Calculated properties

1. reactant complex (RC) for the ligand-exchange reaction HfH<sub>3</sub>(CH<sub>3</sub>O) + AlH<sub>3</sub> → HfH<sub>4</sub> + AlH<sub>2</sub>(CH<sub>3</sub>O) in the gas phase, spin-zero state: ωB97X-D3(BJ) H-Al Mayer bond order (additional bond between the two reactants) 0.61, total Hirshfeld charge on the first reactant's atoms -0.07 e
2. reactant complex (RC) for the ligand-exchange reaction TiH<sub>3</sub>I + AlH<sub>3</sub> → TiH<sub>4</sub> + AlH<sub>2</sub>I in the gas phase, spin-zero state: ωB97X-D3(BJ) H-Al Mayer bond order (additional bond between the two reactants) 0.59, total Hirshfeld charge on the first reactant's atoms -0.17 e
3. product complex of the vapor-phase ligand redistribution MoH<sub>3</sub>Cl<sub>2</sub> + AlH<sub>3</sub> → MoH<sub>4</sub>Cl + AlH<sub>2</sub>Cl, spin-1/2 state: ωB97X-D3(BJ) H-Al Mayer bond order (additional bond between the two reactants) 0.36, total Hirshfeld charge on the first reactant's atoms -0.13 e, net spin population on the first reactant's atoms 0.97